{"compound": "Sc3V3N8", "space_group": "P-6", "method": "GGA-PBE", "harmonic mean of the directional hole effective masses [m_e]": 1.260}